Crystal & Space group & Theory & Volume by a learned potential [Å³ per atom] & Formation energy by a learned potential [eV per atom] & Energy above rivals by a learned potential [meV per atom] \\
\hline
AlZrTe & P4/nmm & the learned potential PET-MAD, at its own relaxed structure and not DFT's & 22.39 & -0.752 & 100 \\